{"compound": "amorphous In-Ga-Zn oxide (In:Ga:Zn = 10:1:1)", "system": "O atom (bonded to 3 In and 1 Zn; 3.48 Å from the defect) at interstitial H (charge -1; as a hydroxyl; nearest metals Ga at 2.4 Å, In at 2.6 Å, In at 2.7 Å, In at 2.7 Å and In at 3.2 Å)", "method": "r2SCAN meta-GGA", "remark": "such values missed their lab check; a learned potential made the glass; metals trap two of the electrons, and in HSE06 such forms are almost never as stable as charge +1; includes a lasting rearrangement of the glass", "¹⁷O quadrupolar coupling constant C_Q [MHz]": 2.62, "EFG asymmetry parameter η": 0.50}
{"compound": "zirconium silicate (ZrSiO4)", "space_group": "I41/amd", "system": "boron dopant on a zirconium site", "method": "r2SCAN meta-GGA", "nearest-neighbor B-O distance (charge state +3) [angstrom]": 1.38, "off-center displacement of B (charge state +3) [angstrom]": 1.44, "nearest-neighbor B-O distance (charge state +2) [angstrom]": 1.38, "off-center displacement of B (charge state +2) [angstrom]": 1.46, "nearest-neighbor B-O distance (charge state 0) [angstrom]": 1.38, "off-center displacement of B (charge state 0) [angstrom]": 1.45}
{"compound": "zinc-blende GaAs", "space_group": "F-43m", "system": "Be on Ga's site next to a vacancy of As, net spin 0 μB at charge 0 and 1 μB at charge -1, in a metastable form at charge 0", "method": "r2SCAN meta-GGA", "remark": "one charge is never the lowest (negative U); such values missed their lab check", "relaxation energy in charge state 0, from the equilibrium geometry of charge state -1 [eV]": 0.34, "relaxation energy in charge state -1, from the equilibrium geometry of charge state 0 [eV]": 0.47}
{"compound": "Rh(111) at a terrace loading of 4.0 Br/nm²", "system": "etch step *RhBr2 + *Br → RhBr3(g) (the Rh is an adatom, and takes Br from the terrace), 0.99 nm² slab cell", "method": "RPBE//r²SCAN+rVV10", "remark": "not checked against measurements; a higher saddle may lie on the way; its electronic state is in doubt; r2SCAN+rVV10's magnetism here may be an artefact; the open-shell product is less sure; the saddle may be that of another motion", "effective activation energy E_a,eff (largest uphill climb from any state to a later one, desorption included) [eV]": 2.73}
{"compound": "5-layer stack of InSe in AbbA BccB CaaC BccB CaaC stacking", "system": "sites labeled bottom to top, uppercase for anions and lowercase for cations", "method": "optB86b-vdW", "remark": "not checked against measurements; sensitive to the choice of valence shells", "interlayer binding energy E_b per interface [meV/Å²]": 18.84}
{"compound": "Hf-doped Zn2SnO4 (P4122) with 3.12% of the Zn sites substituted (7.7×10²⁰ cm⁻³)", "system": "periodically repeated neutral dopants, site with 6 O neighbors, r2SCAN lattice constants of the pristine host, no SOC", "method": "LAK on r²SCAN geometries", "remark": "not checked against measurements", "v_doped/v_undoped (band velocity at the Fermi surface, supercell folding corrected)": 0.98, "unfolded spectral weight at the Fermi level [%]": 99, "proportion of the band's wavefunction weight on Hf sites at E = E_F [%]": 0.6, "host band weight on the substitution site before doping (at the Fermi surface) [%]": 0.6}
{"compound": "cadmium telluride (CdTe)", "space_group": "F-43m", "system": "strained along the (100) plane normal, no lateral cell relaxation", "method": "RPBE", "true stress σ at a tensile strain of 18% [GPa]": 5.73, "true stress σ at a tensile strain of 21% [GPa]": 6.37, "true stress σ at a tensile strain of 24% [GPa]": 6.93}
{"compound": "the reaction CH3C(C)C(C)CH2* → CH2C(C)C(C)CH2* + H* on Al/Ru-terminated RuAl(110)", "method": "optB88-vdW//rev-vdW-DF2", "remark": "the same calculation in rev-vdW-DF2 missed its lab check", "reaction barrier measured from the adsorbed reactant [eV]": 0.77}
{"compound": "bare Cu(110) slab", "system": "surface Cu atom (bonded to 7 Cu, and to O of the adsorbate; level with the adsorbate-free surface's top heavy atom; one of 3 alike) beside the adsorbed product of the step MoO2Cl2 → MoO2Cl* + Cl*, adsorption density 0.93 nm⁻²", "method": "PBEsol ΔSCF on r²SCAN+rVV10 geometries", "remark": "its lab check passed, but had no case like this; not fully relaxed in its magnetic state; the product may have lower forms", "Cu 2p3/2 binding energy (referenced to the Fermi level, calibrated to one measured line) [eV]": 932.50, "Cu 2p3/2 CLS relative to the substrate component [eV]": -0.31}
{"compound": "magnesium oxide (MgO)", "system": "boron dopant on a magnesium site, charge -1, C4v symmetry, local vibrational mode: the only one, mainly a stretch of O-B", "method": "r2SCAN meta-GGA", "remark": "its lab check passed, but had no case like this", "harmonic frequency [1/cm]": 1097, "harmonic vibrational frequency with the defect's ¹¹B replaced by ¹⁰B [1/cm]": 1125, "¹⁸O-labelled mode wavenumber in the harmonic approximation (label replacing one ¹⁶O at 1.35 Å from the B of the defect) [1/cm]": 1069}
{"compound": "amorphous SiO2 with 4.1 OH per nm²", "system": "reaction O-H* + O-B(OiPr)2* → (O)2B(OiPr)* + iPrOH (later ligand exchange; following O-H* + B(OiPr)3 → O-B(OiPr)2* + iPrOH; the grafted B is bonded to one O of the surface), 1.45 nm² cell", "method": "HSE06-D3(BJ)//r²SCAN+rVV10", "remark": "r2SCAN+rVV10 missed its lab check on barriers; one patch of a glass that a learned potential made", "activation energy [eV]": 1.03, "reverse activation barrier E_a,r with respect to the adsorbed products [eV]": 0.35, "maximum rise in energy from any state to a later one on the full reaction and desorption profile [eV]": 1.07}
{"compound": "amorphous In-Ga-O with In:Ga = 1:5", "system": "In atom (neighbours O at 2.05, 2.11, 2.11, 2.11 and 2.25 Å; nearest metal Ga at 2.97 Å; 2.6 Å from the defect) at interstitial H (charge +1; as a hydroxyl; nearest metals Ga at 2.5 Å, In at 2.6 Å, Ga at 2.6 Å, In at 2.6 Å and Ga at 2.7 Å)", "method": "HSE06 ΔSCF on r²SCAN geometries", "remark": "not checked against measurements; a learned potential made the glass; without the cell's charged background, about 0.2 eV higher per unit of positive charge", "indium 3d core-level binding energy minus its mean value in the film without defects [eV]": -0.16}